beta1-NiZn [P4/mmm] / MS2 / density of states within about 0.2 eV of the Fermi energy: 0.312 states/eV per atom / average vF: 6.989 10⁵ m/s
α-Hf / optB86b-vdW / density of states within about 0.2 eV of the Fermi energy: 0.792 states/eV per atom / average vF: 3.584 10⁵ m/s / orientationally averaged unscreened plasma frequency: 4.224 eV / Drude plasma frequency for light polarized in the basal plane: 4.140 eV / c-axis Drude plasma frequency: 4.388 eV / direction-averaged ρλ: 13.66 10⁻¹⁶ Ω m²
tetragonal W2Ge3 (tungsten germanide) [I4/mmm, No. 139] / WC / density of states within about 0.2 eV of the Fermi energy: 0.514 states/eV per atom
trigonal SrAl2Ge2 (strontium aluminum germanide) [P-3m1, No. 164] / r²SCAN / density of states within about 0.2 eV of the Fermi energy: 0.060 states/eV per atom
4H-Ag [P63/mmc], started as P63/mmc / SCC-DFTB (tight binding) / density of states within about 0.2 eV of the Fermi energy: 0.339 states/eV per atom / average vF: 11.52 10⁵ m/s / E − E_fcc: 1.80 meV/atom
Heusler TiRu2Al [Fm-3m, No. 225] / PBE+SOC / density of states within about 0.2 eV of the Fermi energy: 0.872 states/eV per atom / average vF: 3.308 10⁵ m/s
cubic Li2AuIn intermetallic [F-43m, No. 216] / WC / density of states within about 0.2 eV of the Fermi energy: 0.303 states/eV per atom / average vF: 10.63 10⁵ m/s
RuCu [P-6m2] / LDA / density of states within about 0.2 eV of the Fermi energy: 1.177 states/eV per atom / average vF: 3.855 10⁵ m/s
hexagonal LuAuGe (lutetium gold germanide) [P63mc, No. 186], 12 GPa / RPBE / density of states within about 0.2 eV of the Fermi energy: 0.136 states/eV per atom
B2 ScAg [Pm-3m, No. 221] / PBE+SOC / density of states within about 0.2 eV of the Fermi energy: 0.838 states/eV per atom / average vF: 4.378 10⁵ m/s
rock-salt YS [Fm-3m] / LDA / density of states within about 0.2 eV of the Fermi energy: 0.417 states/eV per atom / average vF: 9.457 10⁵ m/s
hexagonal BN [P-6m2, No. 187] / revPBE+D3(BJ) / density of states within about 0.2 eV of the Fermi energy: 0.209 states/eV per atom / average vF: 8.874 10⁵ m/s / energy relative to zinc blende: 2557 meV/atom